Simulation summary

- AlGaS3 (space group No. 9), (010) facet, slab thickness = 6.4 Å: PBEsol VBM depth below vacuum 6.02 eV
- AgSeTl (space group No. 62), (010) facet, slab thickness = 6.9 Å: LDA VBM depth below vacuum 4.93 eV
- Bi3S3SbTe3, neutral vacancy on the S sublattice (next to 4 Bi and 2 Sb) in a sheet, supercell of 20 atoms: r2SCAN (remark: doubtful) VBM depth below vacuum 5.16 eV
- PtS2 (platinum(IV) sulfide), two-dimensional crystal, at an in-plane biaxial strain of +2%: r2SCAN VBM depth below vacuum 6.57 eV
- BiCl4Tl (space group No. 65), (010) facet, slab thickness = 15.2 Å: PBEsol VBM depth below vacuum 6.34 eV
- Ga2AlAs3 (space group Cm), (010) surface, 12.1 Å film: PBEsol VBM depth below vacuum 5.06 eV
- ordered Sc0.5Al0.5N (space group No. 156), (11-20) facet, slab thickness = 6.7 Å: PBE VBM depth below vacuum 4.36 eV
- LiGaS2 (lithium gallium sulfide) (space group No. 156), (11-20) facet, slab thickness = 15.2 Å: PBEsol VBM depth below vacuum 5.78 eV
- InAlN2 (space group P3m1), (11-20) surface, 8.2 Å film: PBEsol+D3 VBM depth below vacuum 5.29 eV
- BiSbTe3 (space group No. 12), two-dimensional crystal, 1 layer thick: vdW-DF-cx VBM depth below vacuum 5.21 eV
- CdNaSb (space group No. 62), (010) facet, slab thickness = 7.1 Å: PBEsol VBM depth below vacuum 4.15 eV
- chalcopyrite MgSiN2 (space group I-42d), (110) surface, 9.8 Å film: LDA VBM depth below vacuum 5.47 eV
- Mg2SSe (space group R3m), (11-20) surface, 10.1 Å film: LDA VBM depth below vacuum 6.37 eV
- Bi3S2SbSe3Te (space group No. 8), two-dimensional crystal, 1 layer thick: HSE06@PBE (remark: doubtful) VBM depth below vacuum 6.25 eV
- α-quartz germanium oxide, (0001) facet, slab thickness = 9.5 Å: WC VBM depth below vacuum 8.21 eV
- chalcopyrite CuGaTe2 (space group I-42d), (110) surface, 8.6 Å film: PBE VBM depth below vacuum 4.78 eV